According to DFT-r2SCAN, In2Sr (I4_1/amd) has a formation energy per atom of -0.5 eV atom⁻¹. According to r2SCAN+SOC, Au2AgZn (P4/mmm) (at 6 GPa) has a volume per atom of 16 Å3/atom.